Calculated properties

Compound  Symmetry  Case  Theory  Remark  Result
Si(OH)₃-H Si-H oxidation by H₂O₂ with NH₃, aqueous  -  3 further explicit waters, etchant at 1 mol/L, its parts already together, multistep oxidation  ωB97M-V/SMD//B3LYP-D4  this method missed its lab check; probably too high, as this functional overestimates saddles with a long O-O bond  Δ‡G at 25 °C (greatest increase from the reactants or any preceding local minimum) 85.9 kJ/mol; common logarithm of the transition-state theory (TST) rate per bond per second with 1 molar pre-associated etchant at 25 °C -2.3
bare Mo(110)  -  C atom (bonded to 3 H and N; one of 8 alike) of intact adsorbed Ti(NMe2)4, coverage 0.89 per nm²  PBEsol ΔSCF on r2SCAN+rVV10 geometries  not checked against measurements; the hole is probably overscreened in this small cell; a charge-transfer final state, so the main line may lie higher  core-level C 1s binding-energy shift (relative to C bonded to 3 H and N in gaseous Ti(NMe2)4, a mean over 8 such atoms, after adding the adsorbate-free surface's work function) 0.12 eV
gaseous C5F12  -  name: perfluoropentane  binary-encounter-Bethe (BEB) theory on G0W0 levels//ωB97X-D3(BJ)  not checked against measurements  total electron-impact ionization cross section at 200 eV 19.1 Å²; total electron-impact ionization cross section at 500 eV 12.9 Å²; total electron-impact ionization cross section at 1000 eV 8.29 Å²
gas-phase GaHF₂ + AlH₃ ligand-exchange product complex before dissociation into GaH₂F and AlH₂F  -  singlet  ωB97X-D3(BJ)  -  MBO(F–Al) for the additional bond between reactants 1 and 2 0.71; total Hirshfeld charge of the reactant 1 fragment -0.18 e
outward migration of nitrogen at the Rh(211) stepped surface  -  the most weakly bound atom of an adsorbed layer of 9.9 N atoms/nm² (7 per cell), with the others left on the surface, from its most stable site 2.15 to 4.3 Å deep to that up to 2.15 Å deep  BEEF-vdW on rescaled rev-vdW-DF2 geometries  not checked against measurements; metastable, as a structure with another adatom moved lies lower; a whole plane shifted sideways, so it may depend on the slab's size  overall classical barrier height (ZPE excluded) 0.86 eV
reaction SiH2I2* → SiH2I* + I* on Si-terminated MnP-type RhSi(011) (axes b < a < c) precovered with 4.4 CH2CHCH2 per nm²  -  1.58 nm² cell  optB88-vdW//rev-vdW-DF2  the same calculation in rev-vdW-DF2 missed its lab check on clean surfaces' barriers; the layer rearranges into a higher form than its reference, and a lower one may exist; a lower path may have been missed; the saddle is mainly another motion than the bond's breaking  forward barrier E_a,fwd, referenced to the adsorbed reactant 2.26 eV; activation energy of the reverse reaction from the separately adsorbed products 2.34 eV; saddle-point energy with respect to the gaseous reactant 1.62 eV
amorphous In-Ga-Zn-O (In:Ga:Zn = 5:1:3)  -  O atom (bonded to 1 In, 1 Ga and 1 Zn; 2.64 Å from the defect) at an O vacancy holding one H (charge -1; as H on metal; the missing O was bonded to 4 In; nearest metals In at 1.7 Å, In at 1.8 Å, In at 2.2 Å, In at 2.4 Å and Zn at 3.2 Å)  r2SCAN  not checked against measurements; a learned potential made the glass; it may ionize in a larger cell; metals trap two of the electrons, and in HSE06 such forms are almost never as stable as charge +1; without the cell's charged background, about 0.2 eV higher per unit of positive charge; with the core hole its sign may differ  O 1s binding energy shift in the initial-state approximation, relative to the O mean in the pristine film -0.31 eV; initial-state ΔBE(O 1s) vs. the same atom without the defect -0.18 eV
2H-WSe₂:O (P63/mmc, [O] = 6.7×10²⁰ cm⁻³, 2.08% of Se sites)  -  bulk layered crystal, periodic array of neutral dopants, at the undoped r2SCAN+rVV10 lattice, no spin-orbit coupling  LAK on r2SCAN+rVV10 geometries  not checked against measurements  conduction band velocity renormalization v/v_undoped at the nominal Fermi level for one electron per dopant (corrected for Brillouin-zone folding) 0.96; spectral weight of the unfolded conduction band at the level corresponding to one electron per dopant 92 %; site-projected CB weight on O (at the filling level for 1 electron/dopant) 0.2 %; projected weight of the undoped conduction band on the atom to be replaced, at the level one electron per dopant would reach 0.5 %
an O dangling bond (backed by one Si) with added H near the interface of amorphous SiO2 on monolayer MoS2  -  3.4 Å into the amorphous SiO2 from interface 2  HISS  one site in one model; a lower structure may be missing; the same calculation in HSE06 missed its lab check  reaction energy for passivation exchanging atoms with gas-phase H₂, Fermi level at mid-gap of monolayer MoS₂, exothermic negative -3.21 eV
Al1 Sc1  Pm3̄m  titanium impurity atoms dissolved, rich limits set by the pure elements or spontaneous vacancies, ignoring other compounds  r2SCAN  this method missed its lab check; this route is in doubt  equilibrium activation energy Q for diffusion via Sc vacancies in the Sc-rich limit, measured from its lowest-energy site 4.18 eV; equilibrium E_a for Al-vacancy-assisted diffusion from the ground-state site, Sc-rich 3.47 eV; equilibrium E_a for Sc-vacancy-assisted diffusion from the ground-state site, Al-rich 1.88 eV; equilibrium activation energy Q for diffusion via Al vacancies in the Al-rich limit, measured from its lowest-energy site 5.10 eV
elementary step O₃* → O₂* + O* on O-covered Ir(111) with 9.7 preadsorbed O atoms per nm²  -  1.03 nm² cell  harmonic transition-state theory on RPBE//rev-vdW-DF2  the layer rearranges into a higher form than its reference, and a lower one may exist; the search may have missed a lower arrangement of the layer; the barrier may be too low, as DFT didn't follow the whole path; any barrier to entering the layer is left out  log10 of the reactive sticking coefficient at 300 °C, neglecting site blocking by the layer -0.1
a 4-atom Re cluster on bare MgO(100)  -  lowest heaped or upright form  r2SCAN+rVV10  -  minimum Re-Re interatomic distance in the cluster 2.27 angstrom; minimum distance to surface O atoms 2.04 angstrom; q_B(cluster) -0.37 e; Hirshfeld net spin population N↑ − N↓ of the cluster 1.7 μ_B; metal–support adhesion energy of the whole cluster, with the free cluster held in its adsorbed shape (positive if bound) 3.48 eV
zirconium  P6₃/mmc  Sn_Zr defect  r2SCAN  not checked against measurements  E_sol(Sn) vs. bulk Sn -1.42 eV
the reaction 5 TiI4(g) + 23 SiCl4(g) + 16 H2(g) → Ti5Si3(s) + 20 SiCl3I(g) + 32 HCl(g)  -  -  optB88-vdW//rev-vdW-DF2  this method missed its lab check, putting depositions too far uphill  electronic energy of reaction 30.51 eV; reaction Gibbs energy at 200 °C with all gaseous species at partial pressures of 1 bar 23.32 eV; reaction Gibbs energy at 300 °C with all gaseous species at partial pressures of 1 bar 21.80 eV; reaction Gibbs energy at 400 °C with all gaseous species at partial pressures of 1 bar 20.31 eV
Pd/TiN(111) (Ti-terminated, clean), single adatom  -  -  RPBE  the same calculation in r2SCAN+rVV10 missed its lab check on metal adatoms; the program warned about an electronic state; the slab's magnetism may be an artefact  adatom binding energy relative to the free atom (negative = bound) -3.991 eV
beryllium selenide  F4̄3m  in tension along [111], other stresses relaxed  RPBE  the same calculation in r2SCAN missed its lab check  ideal tensile strength (first maximum of the true stress) 10.8 GPa
ordered Hf₀.₅Zr₀.₅O₂  Pc  (Al_Zr + C_O) complex, polar orthorhombic phase, Hf and Zr in alternate (001) planes, charge 0, spin 1/2, on the O site with 1 Hf and 2 Zr at a mean 2.11 Å, about C1 symmetry, nucleus: Hf with 7 O at 2.09 to 2.24 Å, 3.11 Å from the atom with the most spin  DD-PBE0 on HSE06 geometries  the isotropic part lacks core polarization  A_iso(¹⁷⁷Hf) 22.0 MHz; ¹⁷⁷Hf anisotropic hyperfine parameter b (A∥ = a + 2b) 1.30 MHz
zinc-blende gallium monoarsenide  F4̄3m  (Ga_As + N_As) complex, charge +1, spin 1/2, about C1 symmetry, nucleus: Ga with 3 As at 2.43 to 2.45 Å and 1 Ga at 2.56 Å, 2.56 Å from the atom with the most spin  r2SCAN on HSE06 geometries  the isotropic part lacks core polarization; in a test radical the isotropic part was over 25% off the all-electron value  A_iso(⁶⁹Ga) 184 MHz; anisotropic part (A∥ − a_iso)/2 of the ⁶⁹Ga hyperfine interaction 61.8 MHz
amorphous In-Ga-Zn-O (In:Ga:Zn = 1:3:6)  -  O atom (bonded to 1 Ga and 2 Zn; to 1 Ga and 3 Zn without the defect; 3.93 Å from the defect) at an O vacancy with one H 2.3 Å away (charge -1; as H on metal; the missing O was bonded to 1 Ga and 3 Zn; the metals nearest to the vacant site are Ga at 1.5 Å, Zn at 1.7 Å, Zn at 1.7 Å, Zn at 2.6 Å and In at 3.4 Å)  LAK on r2SCAN geometries  such values missed their lab check; a learned potential made the glass; metals trap two of the electrons, and in HSE06 such forms are almost never as stable as charge +1  ¹⁷O quadrupolar coupling constant C_Q 3.79 MHz
H₂O₂-induced oxidation in water of the Al–P linkage in an AlCl₂(H₂O)–PH₂ cluster representing AlP  -  3 further explicit waters, etchant at 1 mol/L, multistep oxidation  PBE0-D3(BJ)/SMD//B3LYP-D4  this method missed its lab check; the metal has fewer neighbors than in many solids, so may react far more easily than its film; the metal may hold too few waters; ωB97M-V's barriers on metals are below measured ones  Δ‡G at 25 °C (greatest increase from the reactants or any preceding local minimum) 69.2 kJ/mol; log10 of the reaction rate per bond in 1/s from the Eyring equation at 25 °C with 1 M etchant 0.7
three-step thermal ALD of Mo₅Si₃ with Mo(C₆H₆)₂, SiHCl₃ and H₂ pulses, in that order, on Si-terminated Mo₅Si₃(110)  -  doses: 10 Pa for 2 s then 100 Pa for 10 s then 100 Pa for 10 s, with 5 s purges  a mean-field microkinetic model on rev-vdW-DF2 (worse than guessing on published processes)  this model missed its lab check; the model has no sink for the precursor's carbon, so any that stays limits growth; some by-products' volatility is assumed; no growth of Mo5Si3; that may be false, as this functional puts deposition too far uphill; the lack of growth may be false, as a ligand can't leave in the model  net GPC (Mo, 100 °C) 0.00 atoms/nm²; net GPC (Si, 100 °C) 0.00 atoms/nm²; net GPC (Mo, 200 °C) 0.00 atoms/nm²; net GPC (Si, 200 °C) 0.00 atoms/nm²; net GPC (Mo, 300 °C) 0.00 atoms/nm²; net GPC (Si, 300 °C) 0.0083 atoms/nm²
clean (111) surface of aluminum  -  band of the antisymmetric Al-O stretch of O bonded to three Al (mixed with the Al-O stretch of O bonded to Al and Mo; the higher in wavenumber of 2 such; one mode per cell) at the reacting site after the step MoO2Cl2 → MoOCl2* + O*, 1.1 nm² cell  r2SCAN+rVV10  such values missed their lab check in r2SCAN+rVV10; the product may have lower forms  wave number (harmonic) 626 cm^-1
diamond cubic elemental silicon  -  (Ga_Si + Crᵢ) complex, in its lowest form at each charge  r2SCAN  -  (1+/0) donor level above the valence band 0.11 eV; rate of change with pressure of E_T − E_V for the (+1/0) level -1 meV/GPa; shift per unit pressure of the (+1/0) trap depth measured from the conduction band edge, E_C − E_T -17 meV/GPa
(101) surface of α-cristobalite SiO₂ with 4.9 Q³ silanols per nm²  -  reaction O-GeCl3* + H2O → O-GeCl2(OH)* + HCl (co-reactant's ligand exchange; following O-H* + GeCl4 → O-GeCl3* + HCl; the grafted Ge is bonded to one O of the surface), 1.63 nm² cell  r2SCAN+rVV10  -  slab HOMO energy vs. vacuum after reaction (any gas-phase product removed) -8.16 eV; post-reaction slab LUMO (vs. vacuum, any volatile product removed) -2.63 eV; reaction-induced change in the cell's outward surface dipole, with any gaseous byproduct removed, relative to the surface before the step -0.08 e Å
Ir diffusion in bulk hcp Ru  -  -  RPBE  the same calculation in r2SCAN missed its lab check  migration energy of the Ir–vacancy pair on Ru sites 2.40 eV
hexagonal gallium mononitride  -  (Mg_Ga + Fᵢ) complex, charge -1, spin 1/2, about Cs symmetry, nucleus: F with 1 Mg at 1.85 Å, part of the defect, 2.18 Å from the atom with the most spin  DD-PBE0 on HSE06 geometries  -  ¹⁹F isotropic hyperfine interaction A_iso 261 MHz; anisotropic ¹⁹F hyperfine constant b (A∥ = a + 2b) 158 MHz; site spin magnetisation (Voronoi-cell integration) 0.079 electrons
cubic yttrium sesquioxide  Ia3̄  Ti_Y defect, in its lowest form at each charge  r2SCAN  not checked against measurements  (1+/0) donor level above the valence band 3.26 eV; rate of change with pressure of E_T − E_V for the (+1/0) level 27 meV/GPa; shift per unit pressure of the (+1/0) trap depth measured from the conduction band edge, E_C − E_T 0 meV/GPa
the aqueous cleavage of the Si-N bond of Si(NH2)3-NH2 (a cluster model of silicon nitride) by HF2⁻  -  2 further explicit waters, etchant at 1 mol/L, an alternative to the lowest path found, associative path  DLPNO-CCSD(T)/CBS//B3LYP-D4 plus ωB97M-V/SMD solvation  this method missed its lab check; ωB97M-V's Si-N barriers are far below those from measured etch rates  Δ‡G at 25 °C (greatest increase from the reactants or any preceding local minimum) 53.1 kJ/mol
amorphous In-Ga-Zn-O (In:Ga:Zn = 3:2:1)  -  H atom (neighbours Ga at 1.57 Å (which has 3 O), Ga at 2.02 Å (4 O); nearest O at 2.36 and 2.63 Å) at an O vacancy holding one H (charge +1; as H on metal; the missing O was bonded to 1 In and 2 Ga; nearest metals Ga at 1.7 Å, Ga at 2.1 Å, In at 2.5 Å, Ga at 3.0 Å and Zn at 3.6 Å)  r2SCAN  such values missed their lab check, which had only other elements; a learned potential made the glass  ²H quadrupolar coupling constant (C_Q) 0.088 MHz; electric field gradient asymmetry parameter 0.10
unsaturated bond on a Si atom bonded to three O atoms, close to the interface of SiO₂ on Si₀.₅Ge₀.₅(001) strained to match Si  -  3.6 Å into the amorphous SiO2 from interface 2, total charge 0, reaction: Si-Cl + H2O → Si-OH + HCl  RPBE  one path at one site in one model; the reactants have a lower arrangement; not checked against measurements  initial-state energy relative to the isolated neutral passivated site and gas-phase H₂O 0.59 eV
gas-phase dissociative ionization e⁻ + Mo(MeCp)(CO) → Mo(CO) + MeCp⁺ + 2 e⁻  -  -  CCSD(T)//ωB97X-D3(BJ)  not checked against measurements; some of this molecule's thresholds have a large triples correction; a ground state's spin is unsure  thermochemical threshold E_th(0 K) 12.41 eV
bare GaP(110) surface  -  etch step HF(g) → F (on 1 Ga) + H (on 1 P) (HF splitting its H-F bond, starting over Ga and P), 1.25 nm² cell  transition-state theory on ωB97M-V//r2SCAN+rVV10  not checked against measurements  log10(rate/s⁻¹) per free site, from the gas at 1 Torr and 600 °C 4.8; lg(k/s⁻¹) at 25 °C, reactant already adsorbed 9.1; lg(k/s⁻¹) at 250 °C, reactant already adsorbed 10.5; lg(k/s⁻¹) at 600 °C, reactant already adsorbed 11.3